Simulation summary

Task: estimate the r²SCAN result for an isolated Ga solute atom in CsCl-type cobalt monosilicide [Pm-3m, No. 221].
Answer: solution energy of Ga -0.71 eV, ΔH_sol(Ga) at saturation -0.14 eV, relaxation volume of the Ga solute 2.2 Å³ and excess of the dissolution enthalpy at saturation over its element-referenced value 0.56 eV

Task: estimate the r²SCAN result for an isolated Ga solute atom in CoFeSi2 [P2_1, No. 4].
Answer: solution energy of Ga 0.45 eV, ΔH_sol(Ga) at saturation 0.52 eV, relaxation volume of the Ga solute 3.5 Å³ and excess of the dissolution enthalpy at saturation over its element-referenced value 0.07 eV